First-principles data

VPbO2 (R-3m), ε_[11-20] = -2%, uniaxial / r²SCAN (remark: doubtful: the cells may be in different spin or electronic states, so their differences needn't come from the stated change) / density of states within about 0.2 eV of the Fermi level: 0.429 states/eV per atom / mean Fermi velocity: 3.743 10⁵ m/s / spin polarisation near the Fermi level: 82.29 % / energy relative to the unstrained cell: -15.28 meV/atom / uniaxial stress, positive in tension: -1.357 GPa
PbSi3 (Fmm2), on the lattice of SnSi3 / GGA-PBEsol / density of states within about 0.2 eV of the Fermi level: 0.068 states/eV per atom
Li2CdIn (F-43m) / AM05 / density of states within about 0.2 eV of the Fermi level: 0.250 states/eV per atom / mean Fermi velocity: 11.08 10⁵ m/s
CoGa2 (P4/mmm), (110)-plane biaxial strain: +1% / HSE / density of states within about 0.2 eV of the Fermi level: 0.404 states/eV per atom / mean Fermi velocity: 7.078 10⁵ m/s
ZrVSe3Te (P3m1) / mBEEF / density of states within about 0.2 eV of the Fermi level: 0.309 states/eV per atom / spin polarisation near the Fermi level: 72.33 % / largest spin moment on one atom: 1.716 μB
Ta3Rh5 (Cmmm) / GGA-PBEsol / density of states within about 0.2 eV of the Fermi level: 0.828 states/eV per atom / shear modulus (Hill average): 101.9 GPa / Young's modulus (Hill average): 270.8 GPa / Poisson's ratio (Hill average): 0.329 / longitudinal speed of sound in a polycrystal: 5.217 km/s / transverse speed of sound in a polycrystal: 2.635 km/s
NbAgCu4 (F-43m), lattice fixed to that of NbRuCu4 / r²SCAN / density of states within about 0.2 eV of the Fermi level: 0.429 states/eV per atom
FePtAgNi5 (P4/mmm) / HSE / density of states within about 0.2 eV of the Fermi level: 0.307 states/eV per atom / spin polarisation near the Fermi level: -40.62 % / largest spin moment on one atom: 3.513 μB
WVS3Se (P3m1), +1.5% biaxial strain in the (0001) plane, other dimensions held / GGA-PBEsol / density of states within about 0.2 eV of the Fermi level: 0.336 states/eV per atom / spin polarisation near the Fermi level: -56.42 % / largest spin moment on one atom: 0.935 μB
Au2Ag3 (R-3m) / MS0 / density of states within about 0.2 eV of the Fermi level: 0.262 states/eV per atom
SnAgSb (P4/nmm) / GGA-PBEsol / density of states within about 0.2 eV of the Fermi level: 0.341 states/eV per atom / elastic constant C11: 75.94 GPa / elastic constant C12: 46.11 GPa / elastic constant C13: 46.43 GPa / elastic constant C33: 79.83 GPa / elastic constant C44: -2.47 GPa
SrYO4 (Cm) / TM (remark: doubtful: a missing or small moment may come from starting with too little spin, or none) / density of states within about 0.2 eV of the Fermi level: 0.993 states/eV per atom
AgCu4Sn (F-43m) / HSE / density of states within about 0.2 eV of the Fermi level: 0.346 states/eV per atom
Rh3Al (I4/mmm) / LDA / density of states within about 0.2 eV of the Fermi level: 0.828 states/eV per atom / mean Fermi velocity: 2.273 10⁵ m/s
Ca2FeO2F2 (I4/mmm) / PBEsol+SOC / density of states within about 0.2 eV of the Fermi level: 0.318 states/eV per atom / largest spin moment on one atom: 2.878 μB / largest orbital moment on one atom, in size: 0.036 μB
ScNi5 (F-43m) / rSCAN / density of states within about 0.2 eV of the Fermi level: 1.317 states/eV per atom